HSE06-D3(BJ)//r2SCAN+rVV10 gives the etch step Cl2(g) → Cl (on the site's neighbour Si) + Cl (on the site's own Si), with the surface's Si-Si parted (the first reaction of Cl2 near the Si-O back bond of (*O)(*Si)(*SiCl)SiCl; O inserted in one of its back bonds) on Cl-terminated Si(100)-(2×1) (one Cl per dimer atom) (A$_{cell}$ = 1.18 nm²) (remark: its k-points omit Γ, so the gap may be too wide) a calculated gap between the highest occupied and lowest unoccupied levels of the thin slab before reaction, including surface states of 2.16 eV, a position of the slab's highest filled level prior to reaction, with the vacuum level set to zero of -6.61 eV, a LUMO level of the slab before the etch step (E$_{vac}$ = 0) of -4.45 eV, a calculated thin-slab energy gap at the reaction saddle point, taking surface states into account of 1.70 eV and a calculated HOMO–LUMO gap of the thin slab with the reaction products adsorbed, including surface states of 2.12 eV.
HSE06-D3(BJ)//r2SCAN+rVV10 gives the etch step (*O)2SiF2 + FNO(g) → (*O)SiF3 + *ONO (FNO breaking the Si-O back bond; once the site has reacted with 1 HF) on F-terminated α-cristobalite SiO$_{2}$(101) (4.9 F nm⁻²) (A$_{cell}$ = 1.63 nm²) a calculated gap between the highest occupied and lowest unoccupied levels of the thin slab before reaction, including surface states of 8.18 eV, a position of the slab's highest filled level prior to reaction, with the vacuum level set to zero of -10.2 eV, a LUMO level of the slab before the etch step (E$_{vac}$ = 0) of -2.02 eV and a calculated HOMO–LUMO gap of the thin slab with the reaction products adsorbed, including surface states of 4.87 eV.
HSE06-D3(BJ)//r2SCAN+rVV10 predicts that the etch step SOCl2(g) → Cl (on 1 Si) + SOCl (on 1 N and 1 Si) (SOCl2 breaking its S-Cl bond) on bare β-Si3N4(0001) (1.50 nm² cell) (remark: the surface is metastable, as it has a lower form) has a calculated gap between the highest occupied and lowest unoccupied levels of the thin slab before reaction, including surface states of 3.77 eV, a position of the slab's highest filled level prior to reaction, with the vacuum level set to zero of -6.76 eV, a LUMO level of the slab before the etch step (E$_{vac}$ = 0) of -2.99 eV and a calculated HOMO–LUMO gap of the thin slab with the reaction products adsorbed, including surface states of 2.58 eV.